When MoO2Cl2* → MoOCl2* + O* on Mo(110) precovered with 5.3 Cl/nm² (1.12 nm² cell) is calculated with harmonic transition-state theory on RPBE//rev-vdW-DF2 (remark: the layer rearranges into a higher form than its reference, and a lower one may exist; may be too fast, as any rise to the separated fragments isn't counted), the log10 γ (reaction probability per gas-phase collision with the surface, no blocking by the layer, 300 °C) is 0.0.